Computed values

| formula | system | method | remark | result |
|---|---|---|---|---|
| reaction RhO(Cp)* → RhO* + (Cp)* on Rh(100) | - | RPBE//rev-vdW-DF2 | a bond is so stretched that an adsorbate may be little more than its pieces | transition-state energy relative to the adsorbed reactant 0.71 eV |
| the reaction Mo(C6H6)(CO)3* → Mo(cyclo[CCHCHCHCHCH])(CO)3* + H* on Mo(110) precovered with 1.7 C6H6 per nm² | 1.75 nm² cell | rev-vdW-DF2 | this method missed its lab check on clean surfaces' barriers; the barrier may be too high, as the path starts above the reactants' lowest state | transition-state energy relative to the adsorbed reactant 2.16 eV; ETS relative to the gas-phase reactant -3.24 eV |
| elementary step Al(CH₃CH(CH₂)CH₃)F₂* → AlF₂* + CH₃CH(CH₂)CH₃* on Al-terminated D0_23 ZrAl₃(110) | - | optB88-vdW//rev-vdW-DF2 | the same calculation in rev-vdW-DF2 missed its lab check | transition-state energy relative to the adsorbed reactant 0.60 eV; ETS relative to the gas-phase reactant -1.61 eV |
| CH3C(=NCH3)NHCH3* → CH3C(NCH3)2* + H* over Co/Si-terminated CoSi₂ (110) | HMe-amd: N,N'-dimethylacetamidine, Me-amd: N,N'-dimethylacetamidinate | rev-vdW-DF2 | this method missed its lab check | transition-state energy relative to the adsorbed reactant 0.72 eV; ETS relative to the gas-phase reactant -1.17 eV |
| Me-amd release from adsorbed SiHN(C(CH₃)(NCH₃))(CH₃) to give adsorbed Me-amd and adsorbed SiH on Ni/Si-terminated NiSi(010) (axes b < a < c) | Me-amd: N,N'-dimethylacetamidinate | rev-vdW-DF2 | this method missed its lab check | transition-state energy relative to the adsorbed reactant 0.46 eV |
| the reaction Ni(CH2CHCH2)* → Ni* + CH2CHCH2* on Al-terminated Ni2Al3(10-11) | - | optB88-vdW//rev-vdW-DF2 | the same calculation in rev-vdW-DF2 missed its lab check | transition-state energy relative to the adsorbed reactant 0.74 eV |
| the reaction N(CH3)2* → CH3NCH2* + H* on Si/Ti-terminated Ti5Si3(0001) | - | rev-vdW-DF2 | this method missed its lab check; the program warned about an electronic state; the saddle has no imaginary mode on a rigid slab; the saddle is mainly another motion than the bond's breaking | transition-state energy relative to the adsorbed reactant 0.78 eV |
| reaction SiHCl3* → SiHCl2* + Cl* on Si-terminated PtSi(011) (axes b < a < c) precovered with 3.8 CH3 per nm² | 1.58 nm² cell | optB88-vdW//rev-vdW-DF2 | the same calculation in rev-vdW-DF2 missed its lab check on clean surfaces' barriers; the saddle is mainly another motion than the bond's breaking | transition-state energy relative to the adsorbed reactant 0.53 eV; reverse barrier referenced to the products adsorbed separately 1.89 eV; ETS relative to the gas-phase reactant -0.08 eV |
| loss of a C atom from CNH* to the Al-terminated NiAl(100) surface, leaving NH* + C* | - | rev-vdW-DF2 | this method missed its lab check | transition-state energy relative to the adsorbed reactant 1.05 eV |
| reaction Ir(MeCp)(cod)* → Ir(MeCp)* + cod* on Ir(100) | cod: 1,5-cyclooctadiene | rev-vdW-DF2 | this method missed its lab check; the path may rise further; only an estimate, as no saddle converged | transition-state energy relative to the adsorbed reactant 1.61 eV; ETS relative to the gas-phase reactant -0.09 eV |
| reaction RuO(EtCp)* → Ru(EtCp)* + O* on Ru(10-15) precovered with 11.8 O per nm² | 1.35 nm² cell | RPBE//rev-vdW-DF2 | the layer rearranges into a higher form than its reference, and a lower one may exist; the search may have missed a lower arrangement of the layer | transition-state energy relative to the adsorbed reactant 1.36 eV |
| CH₂CH* fragmentation step giving CH₂* + CH* on a HfN(100) slab with an Hf/N mixed termination | - | r2SCAN+rVV10//rev-vdW-DF2 | the same calculation in rev-vdW-DF2 missed its lab check | transition-state energy relative to the adsorbed reactant 1.88 eV |
| SiHCl₃(a) → SiCl₃(a) + H(a) on Si-terminated Mo₃Si(110) predosed to a coverage of 14.8 F atoms/nm² | 1.35 nm² cell | optB88-vdW//rev-vdW-DF2 | the same calculation in rev-vdW-DF2 missed its lab check on clean surfaces' barriers; the surface itself rearranges; the layer rearranges into a lower form than its reference; the layer has a lower arrangement that the search missed; counts from the reactant's rearranged layer; the top may be too high, as its layer is in a higher form than the reactant's; may include a further rebuilding of the surface; the barrier may be too low, as DFT didn't follow the whole path | transition-state energy relative to the adsorbed reactant 1.58 eV |
| reaction AlH3(N(CH3)3)* → AlH2(N(CH3)3)* + H* on Al-terminated θ-CuAl2(001) precovered with 21.9 Cu per nm² | 1.46 nm² cell | r2SCAN+rVV10//rev-vdW-DF2 | the same calculation in rev-vdW-DF2 missed its lab check on clean surfaces' barriers; the surface itself rearranges; the layer rearranges into a lower form than its reference; an adsorbed state may be short-lived; it may split as it lands; the layer has a lower arrangement that the search missed; counts from the reactant's rearranged layer; the layer is metastable | transition-state energy relative to the adsorbed reactant 0.02 eV |
| SiCl₄(ads) → SiCl₃(ads) + Cl(ads) on TiSi₂(111) (C54 phase, Si termination, F precoverage 13.2 nm⁻²) | 1.36 nm² cell | optB88-vdW//rev-vdW-DF2 | the same calculation in rev-vdW-DF2 missed its lab check on clean surfaces' barriers; the surface itself rearranges; the layer rearranges into a lower form than its reference; the layer has a lower arrangement that the search missed; the barrier may be too high, as the path starts above the reactants' lowest state; counts from the reactant's rearranged layer; the top may be too high, as its layer is in a higher form than the reactant's; the search may have missed a lower arrangement of the layer; may include a further rebuilding of the surface; the layer is metastable | transition-state energy relative to the adsorbed reactant 2.86 eV |
| reaction SiBrCl₃* → SiCl₃* + Br* on Si-terminated ZrSi₂(021) (axes c < a < b) | - | rev-vdW-DF2 | this method missed its lab check; DFT didn't follow the whole path | transition-state energy relative to the adsorbed reactant 0.22 eV; ETS relative to the gas-phase reactant -0.18 eV |
| reaction Ta((CH3)3CN)(HN(CH3)2)(N(CH3)2)2(NH)* → Ta((CH3)3CN)(N(CH3)2)2(NH)* + HN(CH3)2* on N-terminated ε-TaN(10-11) | - | optB88-vdW//rev-vdW-DF2 | the same calculation in rev-vdW-DF2 missed its lab check; only an estimate, as no saddle converged | transition-state energy relative to the adsorbed reactant 0.61 eV |
| the reaction SiH3N(CH3)2* → N(CH3)2* + SiH3* on Si-terminated NiSi2(111) precovered with 3.5 N(CH3)2 per nm² | 1.15 nm² cell | rev-vdW-DF2 | this method missed its lab check on clean surfaces' barriers; the layer rearranges into a higher form than its reference, and a lower one may exist | transition-state energy relative to the adsorbed reactant 1.46 eV; ETS relative to the gas-phase reactant 0.99 eV |
| SiH₄(a) → SiH₃(a) + H(a) on Si-terminated t-MoSi₂(112) predosed to a coverage of 6.5 Br atoms/nm² | 1.24 nm² cell | r2SCAN+rVV10//rev-vdW-DF2 | the same calculation in rev-vdW-DF2 missed its lab check on clean surfaces' barriers; the surface itself rearranges; the layer has a lower arrangement that the search missed; the layer rearranges into a higher form than its reference, and a lower one may exist | transition-state energy relative to the adsorbed reactant 0.51 eV |
| bond scission in SiH₃N(CH₃)₂* giving SiH₂N(CH₃)₂* + H* on Si-terminated tetragonal WSi₂(112) after adsorption of an additional 14.5 Si atoms nm⁻² | 1.24 nm² cell | RPBE//rev-vdW-DF2 | the search may have missed a lower arrangement of the layer | transition-state energy relative to the adsorbed reactant 0.78 eV; ETS relative to the gas-phase reactant 0.67 eV |
| AlH(CH₃)₂* → Al(CH₃)₂* + H* on Al-terminated RuAl(100) with 2.5 EtCp nm⁻² preadsorbed | 1.61 nm² cell | rev-vdW-DF2 | this method missed its lab check on clean surfaces' barriers; the layer rearranges into a higher form than its reference, and a lower one may exist; the search may have missed a lower arrangement of the layer | transition-state energy relative to the adsorbed reactant 1.45 eV; ETS relative to the gas-phase reactant 0.22 eV |